oxygen on Al(111) at -4.9% strain
functional: the mean of r2SCAN and BEEF-vdW
adsorption energy E_ads of O at 1/4 monolayer: -4.35 eV
adsorption energy of oxygen on increasing the coverage from 1/4 to 1/2 ML: -4.32 eV
differential E_ad of O (θ from 1/2 to 1 ML): -4.57 eV
work function change at 1/4 ML: 0.09 eV
ω_⊥ of adsorbed O at θ = 1/4 ML: 430 cm-1
energy to exchange the top two layers with adsorbed oxygen: 0.00 eV atom⁻¹

B-doped a-Ti₀.₅₀Si₀.₅₀/Si contact (wide sample 6, dopant on Si site 5 in plane 1, coordination: 1 Ti + 4 Si)
functional: PET-MAD (a learned potential, unrelaxed)
impurity segregation energy from the bulk: -0.199 eV

As hopping along Si²⁺-Si²⁺-O at a Si(110)/SiO2 interface, model A (entry 42: Si-Si 2.34 Å, Si-O-Si 145°)
functional: PET-MAD (a learned potential)
hop reaction energy (E_FS − E_IS): -1.19 eV
diffusion barrier: 0.379 eV

Sb-doped a-Ti₀.₅₀(Si,Ge)0.50/Si₀.₅Ge₀.₅ contact (wide sample 1, dopant on Si site 1 in plane 2, coordination: 3 Ge + 1 Si)
functional: r2SCAN (VASP, relaxed)
impurity segregation energy from the bulk: -0.934 eV
electron SBH shift: -0.173 eV
change in volume relative to the undoped structure: 7.37 Å³

As impurity occupying Si site 1 in the amorphous Ti₀.₅₀Si₀.₅₀ contact film on Si (sample 4, neighbouring atoms: 1 Ti and 3 Si)
functional: HSE06 + spin-orbit coupling
impurity segregation energy from the bulk: -0.879 eV
electron SBH shift: -0.0363 eV

Ru (213̄0) grain boundary with S at interstitial site 1
functional: r2SCAN (our DFT code, on a learned potential's structure)
specific grain boundary resistance: 0.8781 fΩ m²

substitutional P on Si site 1 (2 Pt and 2 Si neighbors) in layer 1 of the a-Pt₀.₅₀Si₀.₅₀/Si interface (sample 3)
functional: HSE06 + spin-orbit coupling
impurity segregation energy from the bulk: -1.07 eV
electron SBH shift: -0.148 eV

Si(OH)₂ + H₃Ge–OH insertion reaction
functional: OrbMol (a learned potential, on PBE0 structures)
complex binding energy: 27.13 kJ/mol
insertion barrier relative to separated reactants: 5.10 kJ/mol
reaction energy ΔE: -213.02 kJ/mol

a (10-15) grain boundary in Ru with its roomy atom taken out
functional: PET-MAD (a learned potential)
segregation energy normalised per defect: -0.306 eV
grain-boundary energy γ_GB: 2.58 J/m²
excess volume ΔV/A: 0.570 Å

oxygen on a monolayer of Os on Ir(111)
functional: PET-MAD (a learned potential)
adsorption energy E_ads of O at 1/4 monolayer: -3.75 eV
adsorption energy of oxygen on increasing the coverage from 1/4 to 1/2 ML: -3.13 eV
differential E_ad of O (θ from 1/2 to 1 ML): -2.60 eV
ω_⊥ of adsorbed O at θ = 1/4 ML: 511 cm-1

substitutional Al on Ge site 4 (2 Ni and 2 Ge neighbors) in layer 1 of the a-Ni₀.₅₀Ge₀.₅₀/Ge interface (sample 3)
functional: r2SCAN
change in volume relative to the undoped structure: -0.932 Å³
energy change remaining after removal of the dopant: 0.00076 eV
magnitude of the residual volume change after removing the dopant: 0.059 Å³

Ga impurity occupying Ge site 7 in the amorphous Ti₀.₅₀Ge₀.₅₀ contact film on Ge (sample 1, neighbouring atoms: 7 Ti and 1 Ge)
functional: r2SCAN (VASP, relaxed)
impurity segregation energy from the bulk: 0.345 eV
electron SBH shift: 0.0186 eV
change in volume relative to the undoped structure: 2.03 Å³

B(OH) + H₃Si–SiH₃ insertion reaction
functional: OrbMol (a learned potential, on PBE0 structures)
reaction energy ΔE: -169.91 kJ/mol
ΔE_ST of the inserting species: 276.15 kJ/mol

atomic oxygen on the Ru monolayer supported on Ir(111)
functional: the mean of r2SCAN and BEEF-vdW
adsorption energy E_ads of O at 1/4 monolayer: -2.89 eV
adsorption energy of oxygen on increasing the coverage from 1/4 to 1/2 ML: -2.31 eV
differential E_ad of O (θ from 1/2 to 1 ML): -1.78 eV
ω_⊥ of adsorbed O at θ = 1/4 ML: 480 cm-1
energy to exchange the top two layers with adsorbed oxygen: 0.19 eV atom⁻¹

Cu Σ11(113) boundary containing one tight-site vacancy per 2-fold cell
functional: r2SCAN
segregation energy normalised per defect: -0.0341 eV
grain-boundary energy γ_GB: 1.22 J/m²
excess volume ΔV/A: 0.579 Å
specific grain boundary resistance: 0.2157 fΩ m²

CF₃COF release from F₃Si-OCF₂CF₃
functional: r2SCAN-D4 (PySCF)
reaction barrier: 1.228 eV
energy of reaction (Δ_rE): -0.062 eV

substitutional Se dopant on the Si site with 4 Ti and 3 Si neighbours (site 1) in an amorphous Ti₀.₅₀(Si,Ge)0.50 contact layer on Si₀.₅Ge₀.₅ (sample 4)
functional: r2SCAN
change in volume relative to the undoped structure: 7.29 Å³
energy change remaining after removal of the dopant: 0.0010 eV
magnitude of the residual volume change after removing the dopant: 0.57 Å³

Ge-site P impurity in the a-Ti₀.₃₃(Si,Ge)0.67 contact layer on Si₀.₅Ge₀.₅ (sample 3, site 5, coordination shell: 3 Ti, 2 Si)
functional: r2SCAN
change in volume relative to the undoped structure: -2.53 Å³
energy change remaining after removal of the dopant: 2e-05 eV
magnitude of the residual volume change after removing the dopant: 0.094 Å³

Σ3(111) GB in Ir with F and Si co-segregated to the large- and small-volume substitutional sites, respectively, in a 2-fold supercell
functional: PET-MAD (a learned potential)
segregation energy normalised per defect: -0.837 eV
grain-boundary energy γ_GB: -1.99 J/m²
excess volume ΔV/A: 2.03 Å

interfacial Si hopping in Si(111)/SiO₂ (model A, entry 34, path Si(0)-Si(+1)-O, Si-Si = 2.35 Å, Si-O-Si = 139 deg)
functional: PET-MAD (a learned potential)
E_form vs. the atom in crystalline Si: 4.10 eV
hop reaction energy (E_FS − E_IS): -0.961 eV

Σ9(221) grain boundary in Rh with Cl at interstitial site 1 and P at interstitial site 2
functional: PET-MAD (a learned potential)
segregation energy normalised per defect: -1.62 eV
excess volume ΔV/A: 1.42 Å

O/Pd(111) (30 L O₂ at 400 K)
functional: kinetic Monte Carlo on BEEF-vdW (VASP)
surface coverage of O atoms: 0.001 ML

O on W/V/W(110) (ε = -4.9%)
functional: PET-MAD (a learned potential)
adsorption energy E_ads of O at 1/4 monolayer: -4.87 eV
adsorption energy of oxygen on increasing the coverage from 1/4 to 1/2 ML: -4.66 eV
differential E_ad of O (θ from 1/2 to 1 ML): -4.07 eV
ω_⊥ of adsorbed O at θ = 1/4 ML: 543 cm-1

S-doped a-Ti₀.₅₀(Si,Ge)0.50 contact on Si₀.₅Ge₀.₅ (wide sample 3, dopant on Ge site 7 in layer 1, coordination 3 Ti + 2 Ge + 1 Si)
functional: r2SCAN (VASP, unrelaxed)
impurity segregation energy from the bulk: -1.69 eV
electron SBH shift: -0.0753 eV